Simulation summary

formula; symmetry; theory; atomic volume [Å3/atom]
hafnium rhodium silicide (Hf3Rh4Si4); Immm; r2SCAN meta-GGA; 15.4
Cs2Rb3Br3F2; I4/mmm; r2SCAN+rVV10; 37.3
francium praseodymium telluride (FrPrTe2); R-3m; r2SCAN+rVV10; 42.7
MoPd2Si3; Pmc21; r2SCAN meta-GGA; 14.6
Sc3PtC4; Immm; r2SCAN meta-GGA; 11.8
lithium phosphide (Li2P3); C2/m; r2SCAN meta-GGA; 17.3
Au2InAlTe4; I-4; r2SCAN+rVV10; 31.1
zirconium ruthenium antimonide (Zr3Ru4Sb); R-3m; r2SCAN meta-GGA; 17.1